- (001) Ba4WO7 surface in #4: r2SCAN (remark: on (001), next to Ba and O) barrier to splitting adsorbed H2 in r2SCAN 0.09 eV, transition-state energy for splitting H2 in r2SCAN -0.08 eV, energy of H2's fragments side by side in r2SCAN -0.59 eV
- (111) CoNiZnGa5 surface in #31: r2SCAN (remark: on the CoGa2 side of (111), next to Co) barrier to splitting adsorbed H2 in r2SCAN 0.08 eV, transition-state energy for splitting H2 in r2SCAN -0.81 eV, energy of H2's fragments side by side in r2SCAN -0.84 eV
- (001) Ba3Pb2O3 surface in #129: r2SCAN (remark: on the BaO side of (001), nearest to Ba and O) barrier to splitting adsorbed H2 in r2SCAN 0.14 eV, barrier to splitting gaseous H2 in r2SCAN 0.05 eV, transition-state energy for splitting H2 in r2SCAN 0.05 eV
- (001) La5Al4Br4 surface in #140: r2SCAN (remark: on (001), nearest to La) barrier to splitting adsorbed H2 in r2SCAN 0.18 eV, barrier to splitting gaseous H2 in r2SCAN 0.08 eV, transition-state energy for splitting H2 in r2SCAN 0.08 eV
- (001) Ba4P2S surface in #62: r2SCAN (remark: on (001), nearest to Ba and P) barrier to splitting adsorbed H2 in r2SCAN 0.03 eV, transition-state energy for splitting H2 in r2SCAN -0.04 eV
- (101) InRh12Sb10Se13 surface in #1: r2SCAN (remark: on the InSb2Se3 side of (101), next to Rh) barrier to splitting adsorbed H2 in r2SCAN 0.00 eV, transition-state energy for splitting H2 in r2SCAN -0.64 eV
- (100) MgZn2S3 surface in #36: r2SCAN (remark: on (100), next to S and Zn) barrier to splitting adsorbed H2 in r2SCAN 1.20 eV, barrier to splitting gaseous H2 in r2SCAN 1.13 eV, energy of H2's fragments side by side in r2SCAN 0.89 eV, transition-state energy for splitting H2 in r2SCAN 1.13 eV
- YbPtInGa in Pnma, (112) surface: r2SCAN (remark: on (112), next to Pt) barrier to splitting adsorbed H2 in r2SCAN 0.05 eV, transition-state energy for splitting H2 in r2SCAN -0.10 eV
- (010) MgZn2O3 surface in #36: r2SCAN (remark: on (010), next to Mg and O) barrier to splitting adsorbed H2 in r2SCAN 0.20 eV, transition-state energy for splitting H2 in r2SCAN -0.02 eV, energy of H2's fragments side by side in r2SCAN -0.17 eV
- (010) Zr5Pd5Cu2Au8 surface in #13: r2SCAN (remark: on (010), next to Au and Zr) barrier to splitting adsorbed H2 in r2SCAN 0.36 eV, barrier to splitting gaseous H2 in r2SCAN 0 eV, energy of H2's fragments side by side in r2SCAN -0.15 eV, transition-state energy for splitting H2 in r2SCAN 0.00 eV
- (001) NiCu4Ge surface in #11: r2SCAN (remark: on (001), next to Ni) barrier to splitting adsorbed H2 in r2SCAN 0.30 eV, transition-state energy for splitting H2 in r2SCAN -0.06 eV
- cobalt monogermanide (CoGe) in #62, (011) surface: r2SCAN (remark: on (011), nearest to Co) barrier to splitting adsorbed H2 in r2SCAN 0.11 eV, transition-state energy for splitting H2 in r2SCAN -0.32 eV, energy of H2's fragments side by side in r2SCAN -0.55 eV